Computed values

With r²SCAN + a Boltzmann size-effect model, we obtain for hexagonal close-packed Zn (monocrystalline, zero surface specularity, mean over crystallographic orientations) a ρ_film (5 nm, 295 K) of 16.2 uOhm cm, a ρ_film (10 nm, 295 K) of 11.8 uOhm cm, a ρ_film (20 nm, 295 K) of 9.45 uOhm cm and a ρ_film (50 nm, 295 K) of 7.98 uOhm cm.